Calculations on La3Ag3Sb4 (space group I-43d) with r2SCAN with spin–orbit coupling yield a hole-band spin splitting of 2 meV and a conduction-band spin splitting of 0.00 meV.